Simulation summary

We ran RPBE//rev-vdW-DF2 on N adatom overlayer on Al/Ni-terminated NiAl(110) (A = 0.94 nm²) (remark: not checked against measurements; lies above a mixture of thinner and denser layers in rev-vdW-DF2) and found that its mean formation energy per adsorbate (4.3 per nm², against N2(g)) is 0.42 eV.
When a free pair of neutral iodine and cesium atoms (pair energy minus the sum of the isolated-atom energies, lowest state found) is calculated with scalar-relativistic LDA (remark: not checked against measurements), the interaction energy (2.4 Å apart) is -0.318 eV, the interaction energy (2.6 Å apart) is -2.336 eV and the interaction energy (2.8 Å apart) is -3.364 eV.